compound; space group; case; theory; work function Φ [eV]
YLaCa2; P4mm, no. 99; (110)-oriented surface, 7.9 Å thick layer; DFT-PBEsol; 2.88